Simulation summary

r2SCAN run on MgGa₂N₂ (P3m1) finished: formation energy = -0.5 eV/atom